triclinic Cs$_{8}$Mg$_{4}$Sb$_{3}$AsI$_{4}$ in No. 1 by PET-OMAD-S (machine-learned potential) → formation energy per atom -0.85 eV atom⁻¹
monoclinic InGaSe$_{2}$ in No. 6 by r2SCAN+D3(BJ) (remark: doubtful: it includes the strain energy of another functional's geometry) → formation energy per atom -0.66 eV atom⁻¹
1T-NbS$_{2}$ in No. 164, 2D sheet, 1-layer slab by r2SCAN meta-GGA (remark: doubtful: it includes the strain energy of another functional's geometry) → formation energy per atom -1.17 eV atom⁻¹
rhombohedral In$_{5}$P$_{2}$As$_{3}$ in No. 160 by DFT (PBE) → formation energy per atom -0.23 eV atom⁻¹
monoclinic InB$_{3}$N$_{2}$P$_{2}$ in No. 11 by revPBE+D3 (remark: doubtful: it includes the strain energy of another functional's geometry) → formation energy per atom 0.05 eV atom⁻¹
Ir2B3 in C2/m by PET-MAD-S 1.6 (machine-learned potential) → formation energy per atom -0.08 eV atom⁻¹
Sn2SSe3 in P21/m by PET-OMAD-S+D3(BJ) (machine-learned potential) (remark: doubtful: it relaxed to a cell whose proportions differ from the given one's by over 8%) → formation energy per atom -0.42 eV atom⁻¹
Hf2Sn2S5Se2Te in P1 by r2SCAN meta-GGA (remark: doubtful: it includes the strain energy of another functional's geometry) → formation energy per atom -0.98 eV atom⁻¹
SnSi2HfO8 in Pmmm by MACE-MPA-0 (machine-learned potential) → formation energy per atom -2.64 eV atom⁻¹
Nb3C2I in P-3m1 by DFT (PBEsol) → formation energy per atom -0.46 eV atom⁻¹
Ti8AlVC3N3 in P3m1 by DFT (PBE) → formation energy per atom -1.07 eV atom⁻¹
Pd2SeO in Fmmm by r2SCAN meta-GGA (remark: doubtful: it includes the strain energy of another functional's geometry) → formation energy per atom -0.31 eV atom⁻¹
orthorhombic VCoSi in No. 62 by DFT (PBEsol) → formation energy per atom -0.67 eV atom⁻¹
orthorhombic Cs$_{2}$AgVO$_{4}$ in No. 36 by DFT (PBEsol) → formation energy per atom -1.87 eV atom⁻¹
Zr3TiGaAl3 in Pm by r2SCAN meta-GGA → formation energy per atom -0.48 eV atom⁻¹
3R-GaSe by vdW-DF-cx (remark: doubtful: it includes the strain energy of another functional's geometry) → formation energy per atom -0.58 eV atom⁻¹ [experimental value: GaSe (phase not stated): formation enthalpy -38.5 kcal/mol (298 K)]